Crystal	Method	Remark	Result
Fm-3m Cu(100) grown on P-1 HfZrO4(001) [baddeleyite (001)]	r2SCAN+rVV10	this method failed a lab check: work of separation	work of separation per unit area 1.30 J m⁻²
P-3m1 PtS2(0001) grown on R-3 BaSnF6(11-20)	r2SCAN+rVV10 with HSE06 band edges	-	ΔEv (PtS2 relative to BaSnF6) 5.08 eV; ΔEc (PtS2 relative to BaSnF6) -1.48 eV
Pnna GeAsSe(001) on P21/c TaON(100)	r2SCAN+rVV10	-	work of separation per unit area 0.297 J m⁻²; shortest interfacial contact distance 3.04 Å; dipole-induced potential shift at the interface -0.467 eV
R-3m Bi4Se3(0001) grown on Fm-3m Au(111)	r2SCAN+rVV10	-	work of separation per unit area 1.02 J m⁻²; shortest interfacial contact distance 2.81 Å; work function difference (Bi4Se3 minus Au) -0.589 eV
I4/mmm TiGa3(001) on P-4m2 CdZnTe2(100) [zincblende (110)]	r2SCAN+rVV10	-	shortest interfacial contact distance 2.73 Å; dipole-induced potential shift at the interface 0.0377 eV
P6_3/mmc ScAl3C3(0001) grown on P6_3mc GaN(11-20)	r2SCAN+rVV10 with HSE06 band edges	-	ΔEv (ScAl3C3 relative to GaN) 2.45 eV; ΔEc (ScAl3C3 relative to GaN) -0.0165 eV
P21/c La2Si2O7(011) on R3m BaTiO3(11-20)	r2SCAN+rVV10 with HSE06 band edges	-	ΔEv (La2Si2O7 relative to BaTiO3) -0.693 eV; ΔEc (La2Si2O7 relative to BaTiO3) 2.59 eV
Cu(O) alloy at 750 K	r²SCAN	-	grain boundary segregation free energy -0.794 eV; E_seg,min -1.21 eV; excess volume per solute atom 11.5 Å³
Imm2 SrSi6N8(100) grown on Ibam Ba2ZnAs2(010)	r2SCAN+rVV10 with HSE06 band edges	-	ΔEv (SrSi6N8 relative to Ba2ZnAs2) -2.13 eV; ΔEc (SrSi6N8 relative to Ba2ZnAs2) 1.20 eV
P-6m2 WC(10-10) on Pnma BeAl2O4(100)	r2SCAN+rVV10	this method failed a lab check: work of separation	work of separation per unit area 1.33 J m⁻²
Pnma LaLuO3(100) on P-4m2 Si3Ge(110) [diamond structure (100)], fit 2	r2SCAN+rVV10 with HSE06 band edges	-	ΔEv (LaLuO3 relative to Si3Ge) -3.69 eV; ΔEc (LaLuO3 relative to Si3Ge) 2.04 eV
P6_3/mmc MoTe2(0001) grown on F-43m BeS(111)B	r2SCAN+rVV10 with HSE06 band edges	-	ΔEv (MoTe2 relative to BeS) 0.826 eV; ΔEc (MoTe2 relative to BeS) -2.04 eV
Fm-3m Pt(100) on Pnma YScO3(001), fit 4	r2SCAN+rVV10	this method failed a lab check: work of separation	work of separation per unit area 2.00 J m⁻²
Pmn2_1 Ag3PSe4(010) grown on P6_3/mmc Li3As(10-10)	r2SCAN+rVV10 with HSE06 band edges	-	ΔEv (Ag3PSe4 relative to Li3As) -1.02 eV; ΔEc (Ag3PSe4 relative to Li3As) -0.776 eV
I4/mmm Sr4P2O(001) grown on Aea2 Si2CN4(100)	r2SCAN+rVV10 with HSE06 band edges	-	ΔEv (Sr4P2O relative to Si2CN4) 2.31 eV; ΔEc (Sr4P2O relative to Si2CN4) -1.55 eV
Fm-3m KCl(100) grown on P4mm PbTiO3(100)	r2SCAN+rVV10	-	work of separation per unit area 0.411 J m⁻²; shortest interfacial contact distance 2.59 Å; dipole-induced potential shift at the interface -0.498 eV
Fm-3m Au(100)/C2/m Sc2Si2O7(110) interface, lattice match 3	r2SCAN+rVV10 with HSE06 band edges	this method failed a lab check: a barrier's change between two metals on one substrate	n-SBH 2.48 eV; p-SBH 3.91 eV
single-layer PtS2/graphite interface	r2SCAN+rVV10	-	work of separation without relaxation 0.306 J m⁻²; interlayer distance 3.38 Å; work function Φ of the contact 4.31 eV; shift of the vacuum level caused by the 2D overlayer 0.459 eV
Fm-3m LaSb(100) grown on Pm-3m SrTiO3(110)	r2SCAN+rVV10	this method failed a lab check: work of separation	work of separation per unit area 0.950 J m⁻²
P63/mmc Zr(10-11) on I41/amd ZrSiO4(100)	r2SCAN+rVV10	this method failed a lab check: work of separation	work of separation per unit area 1.81 J m⁻²
Pnnm NiSb2(101)/P2_1/c As2Se3(010) interface	r2SCAN+rVV10 with HSE06 band edges	this method failed a lab check: a barrier's change between two metals on one substrate	n-SBH 0.978 eV; p-SBH 0.987 eV
P6_3/mmc Zn(0001)/Fm-3m Na2S(111) interface	r2SCAN+rVV10 with HSE06 band edges	this method failed a lab check: a barrier's change between two metals on one substrate	n-SBH 0.716 eV; p-SBH 2.87 eV
MgBr2/PdS2 van der Waals heterostructure	r2SCAN+rVV10	-	Eb 11.3 meV/Å²; interlayer distance 3.38 Å; interface dipole (ID) -0.128 eV
Fm-3m TiN(100)/Pm-3m TlCl(110) interface	r2SCAN+rVV10 with HSE06 band edges	this method failed a lab check: a barrier's change between two metals on one substrate	n-SBH -0.540 eV; p-SBH 2.81 eV
Fm-3m BaO(100) grown on F-43m BP(100)	r2SCAN+rVV10	-	shortest interfacial contact distance 1.35 Å; dipole-induced potential shift at the interface -3.40 eV
Fm-3m Pb(110)/P4_2/mnm SnO2(110) interface, lattice match 3	r2SCAN+rVV10 with HSE06 band edges	this method failed a lab check: a barrier's change between two metals on one substrate	n-SBH -0.320 eV; p-SBH 3.17 eV
F-43m NdPdBi(110) on F-43m BAs(110)	r2SCAN+rVV10 with HSE06 band edges	4f levels left out	ΔEv (NdPdBi relative to BAs) 0.763 eV; ΔEc (NdPdBi relative to BAs) -0.778 eV
Pnma LaGaO3(110) on P63mc BeO(0001)B, fit 2	r2SCAN+rVV10	-	work of separation per unit area 1.98 J m⁻²; shortest interfacial contact distance 1.58 Å; dipole-induced potential shift at the interface -1.95 eV
Pm-3m BaMoO3(111) grown on Fm-3m Au(111)	r2SCAN+rVV10	-	work of separation per unit area 2.40 J m⁻²; shortest interfacial contact distance 2.75 Å; work function difference (BaMoO3 minus Au) -1.26 eV
I4/mmm ZrH2(112) grown on F-43m SiGe(110)	r2SCAN+rVV10	-	shortest interfacial contact distance 2.39 Å; dipole-induced potential shift at the interface -2.11 eV
Pnma Cr3C2(001) grown on Fm-3m Cu(110), lattice match 2	r2SCAN+rVV10	-	work of separation per unit area 3.67 J m⁻²; shortest interfacial contact distance 2.14 Å; work function difference (Cr3C2 minus Cu) 0.241 eV
Fm-3m BaO(100) grown on Cc Ga2Se3(010)	r2SCAN+rVV10	-	work of separation per unit area 0.810 J m⁻²; shortest interfacial contact distance 1.81 Å; dipole-induced potential shift at the interface -2.50 eV